Computed values

With PBEsol, we obtain for TiV11Ga3Si (010) in Cm, #8 a surface energy per unit area of 2.53 J/m². Calculations on scandium monoarsenide (20-21) in P63/mmc, #194 with r2SCAN yield a surface energy per unit area of 1.22 J/m². Calculations on the (111) surface of Cu2O3 in Fdd2 with r2SCAN+U (remark: may be polar) yield a surface energy per unit area of 0.80 J/m². With PBEsol, we obtain for Ca2Y6SbSe7 (100) in Fm-3m, #225 a surface energy per unit area of 0.56 J/m². Calculations on Ag2PtO3 (100) in Cm, #8 with r2SCAN (remark: may be polar) yield a surface energy per unit area of 0.89 J/m². With r2SCAN+rVV10, we obtain for ordered RbNaSnSbBr0.5Cl0.5 (11-23) in R3m, #160 (remark: may be polar) a surface energy per unit area of 0.48 J/m². With r2SCAN, we obtain for CaZrO2 (10-11) in P63/mmc, #194 a surface energy per unit area of 1.33 J/m². With r2SCAN, we obtain for the (131) surface of TiSiO4 in Cmmm a surface energy per unit area of 1.01 J/m². Calculations on Sr3Mg6Si5 (10-12) in P63/m, #176 with r2SCAN (remark: may be polar) yield a surface energy per unit area of 0.86 J/m². With r2SCAN, we obtain for the (010) surface of CaGaC3 in Pmmm (remark: perhaps lowered by a distortion) a surface energy per unit area of 0.68 J/m². Calculations on the (107) surface of YbBe8As2P4 in Immm with r2SCAN yield a surface energy per unit area of 0.53 J/m². With r2SCAN, we obtain for CaGd2ThAs4 (100) in I4/mmm, #139 a surface energy per unit area of 0.69 J/m².